Calculated properties

## Sn3(PO4)F3 in R3, (11-20) surface, ending in Sn over F, from the bulk band edges
r²SCAN results
ionisation energy: 6.5 eV

## C7H9Cl4Hg2NO in P-1, (010) surface, ending in Hg over Cl, from the bulk band edges
r2SCAN+rVV10 results
ionisation energy: 7.4 eV

## Na2CuAs in Cmcm, (100) surface, ending in Na over CuAs, from the bulk band edges
HSE06 results
ionisation energy: 2.7 eV

## VMgF6 (011) surface in #2, F termination above 2 F, from the bulk band edges
r2SCAN+U results
ionisation energy: 8.2 eV

## Mg2HgCdSe4 in I-42m, (101) surface, ending in half a plane of Hg over Se, from the bulk band edges
HSE06 results
ionisation energy: 6.5 eV

## TiGeO4 in Cmmm, (110) surface, ending in O over Ge, from the bulk band edges
r²SCAN results
ionisation energy: 8.5 eV

## Na2IrO6H6 (001) surface in #2, OH termination above Na, from the bulk band edges
r2SCAN+rVV10 results
ionisation energy: 3.2 eV

## TlAlS2O8 (01-14) surface in #164, 2 O termination above O, from the bulk band edges
r²SCAN results
ionisation energy: 7.0 eV

## Mg2Si5N8 in Cc, (001) surface, ending in Si over N, from the bulk band edges
HSE06 results
ionisation energy: 6.4 eV

## ScNi2SbO6 (11-20) surface in #146, O termination above 2 O, from the bulk band edges
HSE06 results
ionisation energy: 8.2 eV

## VTaO4 (100) surface in #109, O termination above TaVO2, from the bulk band edges
r2SCAN+U results
ionisation energy: 6.2 eV

## Ca3Cu2O4Cl2 in I4/mmm, (001) surface, ending in Cl over Ca, from the bulk band edges
r²SCAN results
ionisation energy: 5.7 eV

## ordered Cd0.25Zn0.75Te (210) surface in #215, a half layer of CdZn termination above Te, from the bulk band edges
r2SCAN+rVV10 results
ionisation energy: 5.4 eV

## VKO3 (120) surface in #57, O termination above O and O, from the bulk band edges
r²SCAN results
ionisation energy: 7.7 eV

## As2S5 (100) surface in #43, AsS termination above S, from the bulk band edges
HSE06 results
ionisation energy: 7.0 eV

## ordered Hf0.75Ti0.25O2 (001) surface in #121, 2 O termination above HfTi, from the bulk band edges
r²SCAN results
ionisation energy: 8.1 eV